Simulation summary

| Crystal | Symmetry | Case | Method | Remark | Result |
|---|---|---|---|---|---|
| L12 Al3Sc | Pm-3m | S on Al's site | PBEsol | not checked against measurements | hydrostatic strain-induced shift in formation energy at ΔV/V = -1.5% 9 meV; hydrostatic strain-induced shift in formation energy at ΔV/V = +1.5% -12 meV; formation energy shift under -2% in-plane biaxial strain on (001), energetically preferred orientation -194 meV; formation energy shift under +2% in-plane biaxial strain on (001), energetically preferred orientation -137 meV; E_form(ε = -1%) − E_form(ε = 0), uniaxial σ ∥ [100], lowest-energy orientation -35 meV; E_form(ε = +1%) − E_form(ε = 0), uniaxial σ ∥ [100], lowest-energy orientation -79 meV |
| beta-Si3N4 | P63/m | interstitial Rh, in its lowest form at each charge | HSE06 | the supercell may bias an open shell's anisotropy; not checked against measurements | hydrostatic strain-induced shift in formation energy for charge state q = 0 at ΔV/V = -1.5% 73 meV; hydrostatic strain-induced shift in formation energy for charge state q = 0 at ΔV/V = +1.5% -71 meV; formation energy at -2% (001) biaxial strain relative to the unstrained crystal, q = 0 113 meV; formation energy at +2% (001) biaxial strain relative to the unstrained crystal, q = 0 -86 meV; strain-induced shift in formation energy for the lowest-energy defect orientation, uniaxial stress along [100], +1% strain, q = 0 -49 meV |
| 3C-carborundum | No. 216 | tungsten dopant on a silicon site, lowest formation energy configuration for each q | HSE06 | not checked against measurements | hydrostatic strain-induced shift in formation energy for charge state q = 0 at ΔV/V = -1.5% 176 meV; hydrostatic strain-induced shift in formation energy for charge state q = 0 at ΔV/V = +1.5% -170 meV; ΔEf at -2% biaxial strain in the (001) plane, lowest-energy defect orientation, q = 0 294 meV; ΔEf at +2% biaxial strain in the (001) plane, lowest-energy defect orientation, q = 0 -314 meV; strain-induced shift in formation energy for the lowest-energy defect orientation, uniaxial stress along [110], -1% strain, q = 0 78 meV; strain-induced shift in formation energy for the lowest-energy defect orientation, uniaxial stress along [110], +1% strain, q = 0 -84 meV |
| C | Fd-3m | Au on C's site, in its lowest form at each charge | HSE06 | the spin is unsure | change in defect formation energy at -1.5% volumetric strain under hydrostatic deformation, charge state +1, Fermi level at the VBM 658 meV; change in defect formation energy at +1.5% volumetric strain under hydrostatic deformation, charge state +1, Fermi level at the VBM -640 meV; change in defect formation energy at -2% biaxial strain in the (001) plane, most favorable orientation, charge state +1, Fermi level at the VBM 1620 meV; change in defect formation energy at +2% biaxial strain in the (001) plane, most favorable orientation, charge state +1, Fermi level at the VBM -1394 meV; formation enthalpy change of the defect in charge state +1 with uniaxial loading along [110] to -1% strain, preferred orientation, Fermi energy at the valence-band edge 362 meV; formation enthalpy change of the defect in charge state +1 with uniaxial loading along [110] to +1% strain, preferred orientation, Fermi energy at the valence-band edge -361 meV |